Calculated properties

DFT-LDA gives Ag2CaBaAs2 (#164) (-1.5% [11-20] uniaxial strain) a calculated E_gap of 0.00 eV.
HSE06 hybrid DFT gives VNbTaN3 (#156) (biaxial ε∥ = +1%, (0001) plane) a calculated E_gap of 0.00 eV.
HSE06+D3(BJ) gives SnNbS2Se2 (#12) (sheared by +4.5% between the [010] and [001] axes) a calculated E_gap of 0.00 eV.
HSE06 hybrid DFT gives CrTe2F (#166) a calculated E_gap of 0.00 eV.
HSE06 hybrid DFT predicts that MoWNbS6 (#156) has a calculated E_gap of 0.00 eV.
r2SCANh predicts that Al7PSb6 (I-4m2) (+1.5% uniaxial strain along [100]) has a calculated E_gap of 1.52 eV.
HSE06 hybrid DFT predicts that Ni2Nb (#139) has a calculated E_gap of 0.00 eV.
DFT (PBEsol) gives CrSn2Te2F2 (#115) (biaxial ε∥ = +3%, (001) plane) (remark: not the ground state) a calculated E_gap of 0.00 eV.
HISS gives C18H14O2S2 (P-1) (at 1 GPa) a calculated E_gap of 1.40 eV.
PBEsol+D3(BJ) gives Al2Ag2S3Te (#5) a calculated E_gap of 1.47 eV.
DFT (PBEsol) gives LaIrRhPt3 (Imma) a calculated E_gap of 0.00 eV.
DD-r2SCANH gives BaPdO3 (P63/mmc) a calculated E_gap of 3.72 eV.